First-principles data

the F-transfer step from adsorbed CH3F to the Cu(111) surface, CH3F* → CH3* + F* was studied in rev-vdW-DF2 (remark: this method missed its lab check), where its Ea from the adsorbed reactant equals 1.35 eV and its energy of the activated complex relative to the reactant in the gas phase equals 1.17 eV.